formula; space group; method; remark; result; experiment
ScGaWO6; P-31c; r²SCAN; -; "D_calc 6.496 g/cm^3; average nearest-neighbor distance 1.958 Å; cell length a 5.038 Å; c-axis length 9.174 Å; average Sc-site bond length (6 nearest neighbors) 2.147 Å"; -
Zr2Te; Cmcm; GGA-PBEsol; -; "D_calc 7.971 g/cm^3; average nearest-neighbor distance 2.997 Å; cell length a 3.691 Å; unit cell dimension b 14.43 Å; c-axis length 4.849 Å; average Zr-site bond length (10 nearest neighbors) 3.077 Å"; -
Cd4HgSTe4; Cm; r²SCAN; -; "D_calc 5.979 g/cm^3; average nearest-neighbor distance 2.729 Å; cell length a 15.07 Å; unit cell dimension b 4.553 Å; c-axis length 11.12 Å; ∠(a, c) of the conventional cell 119.8 degrees"; -
MgZnSnAl2; I4mm; r²SCAN; -; "D_calc 4.259 g/cm^3; average nearest-neighbor distance 2.651 Å; cell length a 4.184 Å; c-axis length 11.69 Å; average Sn-site bond length (5 nearest neighbors) 2.748 Å"; -
TiVO3; R3c; r²SCAN; not the ground state; "D_calc 4.692 g/cm^3; average nearest-neighbor distance 1.944 Å; cell length a 5.045 Å; c-axis length 14.14 Å; average V-site bond length (6 nearest neighbors) 2.070 Å"; -
AuSbSe; C2/m; r²SCAN; -; "D_calc 8.500 g/cm^3; average nearest-neighbor distance 2.614 Å; cell length a 11.79 Å; unit cell dimension b 4.020 Å; c-axis length 6.761 Å; ∠(a, c) of the conventional cell 104.1 degrees"; -
Mn3Ga; Pm-3m; r²SCAN; -; "D_calc 6.891 g/cm^3; average nearest-neighbor distance 2.714 Å; cell length a 3.838 Å; average Mn-site bond length (12 nearest neighbors) 2.714 Å"; Mn3Ga (tetragonal, I4/mmm): density = 7184 kg/m³ (300 K, from X-ray cell)
CaSF; C2/m; HSE; -; "D_calc 2.655 g/cm^3; average nearest-neighbor distance 2.204 Å; cell length a 6.691 Å; unit cell dimension b 4.428 Å; c-axis length 7.720 Å; ∠(a, c) of the conventional cell 94.72 degrees"; -
CsKZn2P2; P-3m1; GGA-PBEsol; -; "D_calc 3.949 g/cm^3; average nearest-neighbor distance 2.750 Å; cell length a 4.057 Å; c-axis length 10.76 Å; average P-site bond length (3 nearest neighbors) 2.342 Å"; -
MgMn4Ga3; R-3m; r²SCAN; -; "D_calc 6.283 g/cm^3; average nearest-neighbor distance 2.618 Å; cell length a 4.385 Å; c-axis length 21.58 Å; mean first-shell distance ⟨R⟩ for the Mn site 2.790 Å"; -
TaWN; P4/nmm; r²SCAN; -; "D_calc 16.80 g/cm^3; average nearest-neighbor distance 2.200 Å; cell length a 3.085 Å; c-axis length 7.872 Å; mean first-shell distance ⟨R⟩ for the W site 2.195 Å"; -
Sb4O3; R-3m; r2SCAN+rVV10; -; "D_calc 6.396 g/cm^3; average nearest-neighbor distance 2.462 Å; cell length a 3.614 Å; c-axis length 36.84 Å; mean first-shell distance ⟨R⟩ for the O site 2.397 Å"; -